ZnSiN₂ [R3m, rhombohedral], (11-20) surface, 7.7 Å thick film by LDA => IP 5.71 eV
alpha-cristobalite SiO₂ [P4₁2₁2, tetragonal], (001) surface, 5.3 Å thick film by PBE => IP 7.97 eV; vs lab value: SiO2 (amorphous): ionisation energy 9.4 eV
Ag₂CuSn [P2₁/m, monoclinic], (010) surface, 4.5 Å thick film by PBEsol => average nearest-neighbor distance 2.703 Å, distance between the top and bottom atomic planes of the slab 2.507 Å, separation of the closest pair of atoms 2.615 Å
CdHgS₂ [Pmn2₁, orthorhombic], (100) surface, 8.3 Å thick film by Stillinger-Weber (force field) => surface energy σ 0.79 J m-2
Mo₂SeS₃, isolated sheet by HSE06 (remark: doubtful) => IP 5.94 eV
Pb₃Sn₂SSe₄ [R3m, rhombohedral], (11-20) surface, 6.4 Å thick film by PBEsol => EA 4.04 eV
CsKGe₂I₆ [R3m, rhombohedral] by r2SCAN (remark: doubtful: the cell and its end members may not have kept one structure) => mixing energy relative to CsGeI₃ and KGeI₃ in the R3m structure 1.254 meV/atom
Na₂Te [Fm-3m, cubic], (311) surface, 8.7 Å thick film by PBE => IP 3.88 eV
GeSnO₄ [Cmmm, orthorhombic], (010) surface, 10.0 Å thick film by PBE => IP 7.17 eV
IrNiSi₂ [Pmn2₁, orthorhombic], (100) surface, 3.5 Å thick film by PET-OMAD-S (machine-learned potential) => surface energy σ 2.02 J m-2
Al₃As₂Sb [I-4m2, tetragonal], neutral As antisite on the Sb site, relative to the pure elements, supercell of 30 atoms by r2SCAN => ΔEf -0.86 eV
MnRhP₄ [P2/m, monoclinic], neutral O interstitial defect, calculated in a cell of 24 atoms by LDA (remark: doubtful) => largest displacement of a host atom 0.668 Å
Hf₂MoWO₁₀ [Cm, monoclinic], Nb-for-Hf substitution (site 2 of 2), site fraction 1/4 by r2SCAN => density of states N(E) averaged over approximately EF ± 0.4 eV 0.053 states/eV per atom
BiSbSTe₂ [R3m, rhombohedral], isolated sheet, 1L by MS2 (remark: doubtful: it includes the strain energy of another functional's geometry) => enthalpy of formation -0.14 eV atom⁻¹
Co₂NiSi₆ [I4/mmm, tetragonal] by PBEsol => density of states N(E) averaged over approximately EF ± 0.2 eV 0.244 states/eV per atom
Zn2SeTe [P3m1], I substituting for Se (site 2 of 3), 1 in 9 by LDA => substitutional energy 1.18 eV